Simulation summary

We ran r²SCAN ΔSCF on a Ga atom (neighbours O at 1.82, 1.83 and 1.86 Å; H at 1.60 Å; nearest metal Ga at 2.95 Å; 1.6 Å from the defect) at an O vacancy holding two H (charge 0; as two H on metals; the missing O was bonded to 2 Ga and 1 Zn; nearest metals Ga at 1.7 Å, Ga at 1.9 Å, Zn at 2.0 Å, Zn at 3.0 Å and Ga at 3.1 Å) in amorphous Ga-Zn-O with Ga:Zn = 2:1 (remark: not checked against measurements; a learned potential made the glass) and found that its ΔEB(Ga 2p) with respect to the pristine-film Ga average is -0.07 eV.